Formula; Space group; Case; Theory; Remark; Result
reaction Mo(PhEt)2* → Mo(PhEt)* + PhEt* on Mo(110) precovered with 9.1 O per nm²; -; 1.75 nm² cell, PhEt: ethylbenzene; harmonic transition-state theory on optB88-vdW//rev-vdW-DF2; "the same calculation in rev-vdW-DF2 missed its lab check on clean surfaces' barriers; includes a transfer of charge that depends on the cell, and is probably overstated; the path may rise further; only an estimate, as no saddle converged; may be too fast, as any rise to the separated fragments isn't counted"; "log₁₀ of the forward rate constant k_f (s⁻¹) at 200 °C 0.9; log₁₀ of the forward rate constant k_f (s⁻¹) at 300 °C 2.9; log₁₀ of the forward rate constant k_f (s⁻¹) at 400 °C 4.4"
alpha-cristobalite SiO2 (101) surface carrying 4.9 × 10¹⁴ single silanols/cm²; -; "band of the symmetric Si-C stretch of CH3 bonded to Si (mixed with the symmetric Si-O stretch of O bonded to two Si; one mode per cell) at the reacting site before the step O-SiMe3* + SiCl4 → O-SiCl3* + SiMe3Cl (earlier: SiMe3(NMe2) binds at O-H and loses NMe2 as HNMe2), in-plane cell area of 1.6 nm²"; r²SCAN+rVV10; less sure, as it couples to atoms that were held; relative weight of the specified vibration in the band 72 %
short-circuited Pd/PbZr0.5Ti0.5O3/Pd heterostructure (tetragonal P4mm film, all layers (001)-oriented); -; 16 cation planes thick, ending in (Zr,Ti)O2 below and PbO above, ordered alloy, fcc Pd strained to fit the film, single domain; PBEsol on r²SCAN+rVV10 geometries; "not checked against measurements; sensitive to the k-mesh; sensitive to spin; an interface reacted; such voltages were far off in lab checks, mostly with the wrong sign"; built-in voltage (Φ_Bn,top − Φ_Bn,bottom)/q at D = 0 0.74 V
Mg,Nb-codoped polar orthorhombic Hf0.5Zr0.5O2 (Pca2₁) with 6.25% Mg and 12.5% Nb on the cation sites; -; unstressed, one Hf13Zr13Nb4Mg2O64 SQS, uniform polarization inversion, polar → tetragonal → reversed polar; GGA-PBEsol; "not checked against measurements; the tetragonal structure is distorted"; "ferroelectric switching barrier 48.8 meV per formula unit; relative energy of the reversed state (initial state = 0, dopants not redistributed) -8.4 meV per formula unit; P_s along c (ΔP/2) 53.5 μC/cm²"
InN (P63mc) with C on 6.25% of the In sites (2.0×10²¹ cm⁻³); -; periodic array of neutral dopants, at the undoped r2SCAN lattice, site symmetry m; r²SCAN; "not checked against measurements; the host is distorted throughout the cell"; spin-orbit correction to the Fermi energy measured from the conduction band minimum of the undoped host with rigid bands at the same electron density -0.002 eV
CH3C(CH)N* on NiSi(010) (Ni/Si termination, cell with b < a < c); -; -; r²SCAN+rVV10//rev-vdW-DF2; the same calculation in rev-vdW-DF2 missed its lab check; formation energy referenced to gas-phase CH4, NH3 and H2 2.69 eV
the gas-phase reaction HF + SiCl(OSiH3)3 → HCl + SiF(OSiH3)3; -; "second reactant: a molecular model of a chloride; surface modeled: silica"; transition-state theory with Eckart tunneling on PW6B95-D3(BJ)//ωB97X-D3(BJ); not checked against measurements; "log10 rate constant (cm3 molecule-1 s-1, 100 °C, high-P limit) -29.3; log10 rate constant (cm3 molecule-1 s-1, 200 °C, high-P limit) -26.0; log10 rate constant (cm3 molecule-1 s-1, 300 °C, high-P limit) -23.8; log10 rate constant (cm3 molecule-1 s-1, 400 °C, high-P limit) -22.2"
Hf0.25Zr0.75O2 with the monoclinic P21/c structure and 6.25% cationic substitution by Si; -; cell and ions relaxed to zero stress, single Zr23Hf7Si2O64 SQS cell; r²SCAN+rVV10; not checked against measurements; "smallest pseudocubic lattice constant 5.129 Å; pseudocubic lattice parameter b_pc, with a_pc ≤ b_pc ≤ c_pc 5.161 Å; length of the longest pseudocubic cell edge 5.357 Å"
m-hafnium dioxide; -; (Y_Hf + Li_i) complex, charge -1, spin 1/2, about C1 symmetry, nucleus: Hf with 7 O at 2.05 to 2.23 Å, 3.31 Å from the atom with the most spin; PBEsol on HSE06 geometries; this charge is never the stable one; integrated spin magnetization in the atom's Voronoi volume 0.037 electrons
bare Ni(111) surface; -; ordered monolayer of the thiol C6HF5S (R-SH → RS* + ½ H2, R = pentafluorophenyl), Γ = 3.85 molecules nm⁻², 2/cell; optB88-vdW on rev-vdW-DF2 geometries; "this kind of calculation missed its lab check; such changes were mostly too negative; noisy by about 0.05 eV"; work-function modification Δϕ due to the coating -0.02 eV
ruthenium aluminide (RuAl); No. 221; Cd_Al center; r²SCAN; -; "QTAIM atomic charge q(Cd) 0.19 e; Cd magnetic moment 0 μB; Ω_rel 6.3 Å³; shortest Cd-Ru interatomic distance 2.65 Å; shortest Cd-Al interatomic distance 2.99 Å"
the gas-phase dissociative electron attachment e⁻ + MgCp(SiH3) → MgCp + SiH3⁻; -; -; r²SCAN-D4//ωB97X-D3(BJ); not checked against measurements; thermodynamic threshold (T = 0 K) 1.15 eV
reactant complex (RC) for the ligand-exchange reaction MoH3Cl + SiH4 → MoH4 + SiH3Cl in the gas phase; -; on the triplet surface; PBE0-D3(BJ)//ωB97X-D3(BJ); not checked against measurements; H(298 K) − ΣH(free reactants, 298 K) -70.5 kJ mol⁻¹
free-standing (010) slab of polar orthorhombic (Pca21) ZrO2 with 6 cation layers; -; polar axis ∥ c, uncapped, 2×1 cell, Zr-site Sr doping in the first subsurface cation plane, 1 Sr and 1 O vacancy per 54 Å²; r²SCAN+rVV10; not checked against measurements; "E_sol (from rock-salt SrO, releasing m-ZrO2) 0.007 eV per Sr; change in vacuum-level offset upon doping (face nearer the dopants minus far face) -0.81 eV"
the gas-phase ligand exchange Sn(CH3)2Cl2 + Al(CH3)3 → Sn(CH3)3Cl + Al(CH3)2Cl; -; -; PW6B95-D3(BJ)//ωB97X-D3(BJ); not checked against measurements; ΔH_rxn at 298 K -59.7 kJ mol⁻¹
Si3H8 adsorbed on Ni-terminated δ-Ni2Si(100) (axes b < a < c) precovered with 2.9 CH2CHCH2 per nm²; -; 1.05 nm² cell; rev-vdW-DF2; "the layer rearranges into a higher form than its reference, and a lower one may exist; an adsorbate has partly split; it may split as it lands"; "total net Bader charge summed over the adsorbate atoms 0.05 e; ΔΦ_ads 0.18 eV; highest harmonic vibrational frequency of the adsorbate 2124 cm-1"